formula & symmetry & theory & magnetization M [Bohr magnetons per atom] \\
\hline
YbRu2Ir2Sb12 & C2/m & r2SCAN & 0.00 \\